Simulation summary

crystal & space group & case & functional & result \\
\hline
Cd4Zn3S6Se & #160 & under biaxial strain of +0.5% in the (0001) plane & Stillinger-Weber (force field) & V/N 23.1 Å³ per atom \\
PbCdZn6Se8 & #111 & - & GGA-PBEsol & lowest zone-centre optic mode frequency (negative when imaginary) 25.27 1/cm \\
InGa5PBi5 & P3m1 & - & PET-MAD-S 1.6 (machine-learned potential) & G_Hill 22.62 GPa; Hill Young's modulus E_H 57.83 GPa; second-order elastic constant C11 73.36 GPa; second-order elastic constant C12 30.28 GPa; second-order elastic constant C13 23.50 GPa; second-order elastic constant C33 90.12 GPa \\
Cd2AgZn & P4mm & - & GGA-PBEsol & V/N 17.8 Å³ per atom \\
Fr5HBr4 & #87 & - & r2SCAN+D4 & V/N 48.4 Å³ per atom \\
Mn6InGaC2 & #225 & - & PET-OMat-S (machine-learned potential) & V/N 11.5 Å³ per atom \\
Y2NBi & #129 & (110)-plane biaxial strain: +2%, cell clamped out of plane & PET-OMAD-S (machine-learned potential) & strain energy E_s 9.788 meV/atom; mean biaxial stress (tension positive) 3.271 GPa \\
Hf5TiMo2Ga4 & #8 & - & vdW-DF2 & computed energy gap 0.00 eV \\